Calculated properties

Task: estimate the PET-OMat-S (machine-learned potential) result for FeLi2GeSe4 (space group Pmn21).
Answer: Hill-averaged shear modulus G_H 14.04 GPa, Hill Young's modulus E_H 37.08 GPa, ν_VRH 0.321, longitudinal sound speed in the polycrystalline material 3.648 km/s, shear sound speed (polycrystalline) 1.874 km/s and Debye temperature Θ_D from the average sound velocity 217.2 K

Task: estimate the PET-OMat-S (machine-learned potential) result for Pb3Au2 (space group P63/mmc).
Answer: Hill-averaged shear modulus G_H 10.67 GPa, Hill Young's modulus E_H 30.04 GPa, elastic stiffness constant C11 64.56 GPa, elastic stiffness constant C12 46.95 GPa, elastic stiffness constant C13 47.02 GPa and elastic stiffness constant C33 77.19 GPa

Q: What does PET-OMat-S (machine-learned potential) give for HgCdMgS3 (space group C2221)?
A: The Hill-averaged shear modulus G_H is 18.01 GPa, the Hill Young's modulus E_H is 48.47 GPa, the highest zone-center phonon frequency of the computed cell is 333.2 cm-1, the energy relative to the Imm2 ordering is -0.021 meV/atom, the ν_VRH is 0.346 and the longitudinal sound speed in the polycrystalline material is 4.018 km/s.

Task: estimate the PET-MAD-S 1.6 (machine-learned potential) result for WCs2Cl4I2 (space group I4/mmm).
Answer: Hill-averaged shear modulus G_H 7.11 GPa, Hill Young's modulus E_H 17.76 GPa, elastic stiffness constant C11 24.56 GPa, elastic stiffness constant C12 6.02 GPa, elastic stiffness constant C13 8.21 GPa and elastic stiffness constant C33 14.41 GPa

Task: estimate the AM05 result for Pb3BaS4 (space group Cmmm).
Answer: Hill-averaged shear modulus G_H 28.57 GPa, Hill Young's modulus E_H 72.70 GPa, ν_VRH 0.272, longitudinal sound speed in the polycrystalline material 3.720 km/s and shear sound speed (polycrystalline) 2.081 km/s

Q: What does PET-OMat-S (machine-learned potential) give for Sr2SbI (space group R-3m)?
A: The Hill-averaged shear modulus G_H is 12.13 GPa, the Hill Young's modulus E_H is 30.53 GPa, the elastic stiffness constant C11 is 43.40 GPa, the elastic stiffness constant C12 is 14.21 GPa, the elastic stiffness constant C13 is 12.24 GPa and the elastic stiffness constant C33 is 29.43 GPa.

Task: estimate the PET-MAD-S 1.6 (machine-learned potential) result for AlPd7 (space group Fm-3m).
Answer: Hill-averaged shear modulus G_H 47.96 GPa, Hill Young's modulus E_H 131.6 GPa, elastic stiffness constant C11 204.5 GPa, elastic stiffness constant C12 153.5 GPa, elastic stiffness constant C44 73.16 GPa and ν_VRH 0.371

Task: estimate the SevenNet-0 (machine-learned potential) result for SnAl2BaO6 (space group P4/mmm).
Answer: Hill-averaged shear modulus G_H 29.12 GPa, Hill Young's modulus E_H 82.66 GPa, elastic stiffness constant C11 187.1 GPa, elastic stiffness constant C12 185.0 GPa, elastic stiffness constant C13 128.7 GPa and elastic stiffness constant C33 282.8 GPa

Q: What does DFT-PBEsol give for CuCs2AsCl6 (space group Fm-3m)?
A: The Hill-averaged shear modulus G_H is 14.21 GPa, the Hill Young's modulus E_H is 38.05 GPa, the ν_VRH is 0.339, the longitudinal sound speed in the polycrystalline material is 3.783 km/s and the shear sound speed (polycrystalline) is 1.866 km/s.

Task: estimate the SevenNet-0 (machine-learned potential) result for KCuC2 (space group P4/mmm).
Answer: Hill-averaged shear modulus G_H 16.37 GPa, Hill Young's modulus E_H 41.89 GPa, elastic stiffness constant C11 24.98 GPa, elastic stiffness constant C12 14.89 GPa, elastic stiffness constant C13 -5.98 GPa and elastic stiffness constant C33 350.5 GPa

Q: What does PET-OMat-S (machine-learned potential) give for GaRh8 (space group I4/mmm)?
A: The Hill-averaged shear modulus G_H is 103.8 GPa, the Hill Young's modulus E_H is 269.9 GPa, the elastic stiffness constant C11 is 381.8 GPa, the elastic stiffness constant C12 is 122.3 GPa, the elastic stiffness constant C13 is 170.0 GPa and the elastic stiffness constant C33 is 334.5 GPa.

Q: What does PET-OMAD-S (machine-learned potential) give for Zn3HgBeS5 (space group Imm2)?
A: The Hill-averaged shear modulus G_H is 31.98 GPa, the Hill Young's modulus E_H is 84.07 GPa, the ν_VRH is 0.314, the longitudinal sound speed in the polycrystalline material is 4.912 km/s, the shear sound speed (polycrystalline) is 2.556 km/s and the Debye temperature Θ_D from the average sound velocity is 318.0 K.

Task: estimate the SevenNet-l3i5 (machine-learned potential) result for SnPd4Ag (space group F-43m) (in the AgCu4Sn lattice).
Answer: Hill-averaged shear modulus G_H 49.94 GPa, Hill Young's modulus E_H 143.7 GPa, elastic stiffness constant C11 418.6 GPa, elastic stiffness constant C12 372.7 GPa, elastic stiffness constant C44 83.49 GPa and ν_VRH 0.438

Task: estimate the EAM (force field) result for PdFe7 (space group I4/mmm).
Answer: Hill-averaged shear modulus G_H 75.23 GPa, Hill Young's modulus E_H 197.7 GPa, elastic stiffness constant C11 304.7 GPa, elastic stiffness constant C12 80.72 GPa, elastic stiffness constant C13 148.3 GPa and elastic stiffness constant C33 226.5 GPa

Q: What does MACE-MPA-0 (machine-learned potential) give for Sn2InCo9 (space group P-3m1)?
A: The Hill-averaged shear modulus G_H is 40.72 GPa, the Hill Young's modulus E_H is 113.4 GPa, the elastic stiffness constant C11 is 268.8 GPa, the elastic stiffness constant C12 is 141.0 GPa, the elastic stiffness constant C13 is 116.0 GPa and the elastic stiffness constant C33 is 290.8 GPa.

Task: estimate the PET-OMat-S (machine-learned potential) result for GaNb (space group Pnma).
Answer: Hill-averaged shear modulus G_H 72.15 GPa, Hill Young's modulus E_H 186.1 GPa, highest zone-center phonon frequency of the computed cell 280.9 cm-1, ν_VRH 0.290, longitudinal sound speed in the polycrystalline material 5.524 km/s and shear sound speed (polycrystalline) 3.006 km/s

Task: estimate the MACE-MPA-0 (machine-learned potential) result for RhSbTe (space group Pmn21).
Answer: Hill-averaged shear modulus G_H 51.48 GPa, Hill Young's modulus E_H 131.8 GPa, ν_VRH 0.280, longitudinal sound speed in the polycrystalline material 4.507 km/s, shear sound speed (polycrystalline) 2.490 km/s and Debye temperature Θ_D from the average sound velocity 288.4 K

Q: What does PET-OMat-S (machine-learned potential) give for SnInAg (space group F-43m) (in the CuInSn lattice)?
A: The Hill-averaged shear modulus G_H is 13.68 GPa, the Hill Young's modulus E_H is 39.52 GPa, the elastic stiffness constant C11 is 134.2 GPa, the elastic stiffness constant C12 is 110.5 GPa, the elastic stiffness constant C44 is 15.06 GPa and the ν_VRH is 0.444.

Task: estimate the DFT-r2SCAN result for WTiNa2N4 (space group I-4).
Answer: Hill-averaged shear modulus G_H 38.07 GPa, Hill Young's modulus E_H 97.62 GPa, elastic stiffness constant C11 132.2 GPa, elastic stiffness constant C12 36.44 GPa and elastic stiffness constant C13 59.83 GPa

Q: What does MACE-MPA-0 (machine-learned potential) give for PtCo2V3 (space group P4/mmm)?
A: The Hill-averaged shear modulus G_H is 82.01 GPa, the Hill Young's modulus E_H is 216.3 GPa, the elastic stiffness constant C11 is 353.1 GPa, the elastic stiffness constant C12 is 91.94 GPa, the elastic stiffness constant C13 is 152.8 GPa and the elastic stiffness constant C33 is 289.8 GPa.

Task: estimate the SevenNet-0 (machine-learned potential) result for FeCo2Ni9 (space group P4/mmm).
Answer: Hill-averaged shear modulus G_H 64.82 GPa, Hill Young's modulus E_H 174.6 GPa, elastic stiffness constant C11 240.2 GPa, elastic stiffness constant C12 166.2 GPa, elastic stiffness constant C13 165.2 GPa and elastic stiffness constant C33 236.7 GPa

Task: estimate the GFN1-xTB (tight binding) result for BAl3As2P2 (space group Pm).
Answer: Hill-averaged shear modulus G_H 36.94 GPa, Hill Young's modulus E_H 96.11 GPa, ν_VRH 0.301, empirically predicted hardness H_V 5.578 GPa, longitudinal sound speed in the polycrystalline material 6.247 km/s and shear sound speed (polycrystalline) 3.333 km/s

Task: estimate the SevenNet-l3i5 (machine-learned potential) result for Al3NiPt2Zr2Hf (space group Imm2).
Answer: Hill-averaged shear modulus G_H 22.22 GPa, Hill Young's modulus E_H 63.43 GPa, highest zone-center phonon frequency of the computed cell 311.4 cm-1, ν_VRH 0.427, longitudinal sound speed in the polycrystalline material 4.277 km/s and shear sound speed (polycrystalline) 1.527 km/s

Q: What does PET-OMat-S (machine-learned potential) give for PdNbTa (space group P4/nmm)?
A: The Hill-averaged shear modulus G_H is 51.46 GPa, the Hill Young's modulus E_H is 140.9 GPa, the elastic stiffness constant C11 is 241.3 GPa, the elastic stiffness constant C12 is 173.6 GPa, the elastic stiffness constant C13 is 136.5 GPa and the elastic stiffness constant C33 is 245.3 GPa.

Task: estimate the EAM (force field) result for Cu2AgCo9 (space group P-1) (ordering with P-1 symmetry, 67% of pairs unlike).
Answer: Hill-averaged shear modulus G_H 49.79 GPa, Hill Young's modulus E_H 134.8 GPa, highest zone-center phonon frequency of the computed cell 293.3 cm-1, energy relative to the C2/m ordering 4.294 meV/atom, ν_VRH 0.354 and longitudinal sound speed in the polycrystalline material 4.958 km/s

Task: estimate the EAM (force field) result for Ag2Pt3Fe4 (space group C2/m).
Answer: Hill-averaged shear modulus G_H 56.92 GPa, Hill Young's modulus E_H 155.3 GPa, ν_VRH 0.364, longitudinal sound speed in the polycrystalline material 4.367 km/s, shear sound speed (polycrystalline) 2.018 km/s and Debye temperature Θ_D from the average sound velocity 284.1 K

Task: estimate the MACE-MPA-0 (machine-learned potential) result for Ni5PtFeMn (space group Amm2) (in the MnFeCoNi5 lattice).
Answer: Hill-averaged shear modulus G_H 123.6 GPa, Hill Young's modulus E_H 323.5 GPa, ν_VRH 0.308, longitudinal sound speed in the polycrystalline material 6.366 km/s, shear sound speed (polycrystalline) 3.352 km/s and Debye temperature Θ_D from the average sound velocity 497.2 K

Q: What does Stillinger-Weber (force field) give for Zn4TeSSe2 (space group Cm)?
A: The Hill-averaged shear modulus G_H is 33.73 GPa, the Hill Young's modulus E_H is 88.58 GPa, the highest zone-center phonon frequency of the computed cell is 420.6 cm-1, the energy relative to the Pm ordering with 62% unlike pairs is -8.304 meV/atom, the ν_VRH is 0.313 and the longitudinal sound speed in the polycrystalline material is 4.931 km/s.

Q: What does PET-MAD-S 1.6 (machine-learned potential) give for Cu3K2RbP2 (space group R-3m)?
A: The Hill-averaged shear modulus G_H is 12.87 GPa, the Hill Young's modulus E_H is 33.53 GPa, the elastic stiffness constant C11 is 43.99 GPa, the elastic stiffness constant C12 is 14.14 GPa, the elastic stiffness constant C13 is 22.41 GPa and the elastic stiffness constant C33 is 52.93 GPa.

Q: What does MACE-MPA-0 (machine-learned potential) give for cubic CsCdCl3 (space group Pm-3m)?
A: The Hill-averaged shear modulus G_H is 13.37 GPa, the Hill Young's modulus E_H is 34.28 GPa, the elastic stiffness constant C11 is 46.14 GPa, the elastic stiffness constant C12 is 16.19 GPa, the elastic stiffness constant C44 is 12.40 GPa and the ν_VRH is 0.282.

Q: What does optPBE-vdW give for Zn2SiSe4 (space group Fd-3m) (in the Ni2SiSe4 lattice)?
A: The Hill-averaged shear modulus G_H is 24.53 GPa, the Hill Young's modulus E_H is 68.21 GPa, the elastic stiffness constant C11 is 118.8 GPa, the elastic stiffness constant C12 is 96.49 GPa, the elastic stiffness constant C44 is 41.26 GPa and the ν_VRH is 0.391.

Task: estimate the rev-vdW-DF2 result for CoTeCl (space group P21/m).
Answer: Hill-averaged shear modulus G_H 20.57 GPa, Hill Young's modulus E_H 51.95 GPa and ν_VRH 0.263